Calculated properties

| compound | case | theory | remark | result |
|---|---|---|---|---|
| Ta at the (101̄2)[12̄10] symmetric tilt grain boundary of hcp Ru | one solute atom per 0.69 nm² | PBEsol | the same calculation in r2SCAN missed its lab check | lowest segregation energy, referenced to a substitutional site in bulk Ru (negative values favour segregation) -0.56 eV |
| hydroxylated α-Al₂O₃(0001) surface with 15.3 bridging OH groups per nm² | ordered monolayer of the aminosilane C22H49NSi (O-H* + R-SiMe2(NMe2) → O-SiMe2R* + HNMe2, R = octadecyl), 3.41 molecules per nm², 2 per cell | rev-vdW-DF2 | this kind of calculation missed its lab check; such tilts were far too large | mean tilt angle θ of the tails relative to the surface normal 50 deg |